First-principles data

With r2SCAN meta-GGA, we obtain for the (001) tetragonal O2PdSr surface (P4/mmm) a work function of 1.9 eV.
Calculations on the (112) surface of LaAg2Si2 (I4/mmm) with DFT (PBE) yield a work function of 4.0 eV.
With DFT (PBE), we obtain for the (001) B19 IrW surface (Pmma) a work function of 5.1 eV.
With r2SCAN meta-GGA, we obtain for the (101) orthorhombic GeNbZr surface (Pnma) a work function of 3.8 eV.